DFT results

Formula & Symmetry & Functional & Result \\
\hline
U3Ni3Sb4 & I-43d & DFT-PBE & ρ$_{calc}$ 11.00 g cm⁻³; ΔE vs. competing phases -103 meV/atom; cohesive energy per atom 4.82 eV atom⁻¹; DOS at the Fermi level 1.87 per eV per atom \\
monoclinic Mn(HCO$_{3}$)$_{2}$ & P2$_{1}$/c, #14 & PBEsol+DMFT at 600 K, paramagnetic & maximum root-mean-square z component of the instantaneous local moment in DMFT 4.87 μB; largest long-lived local moment along one axis in paramagnetic DMFT 4.9 μB; paramagnetic DFT+DMFT gap 4.6 eV \\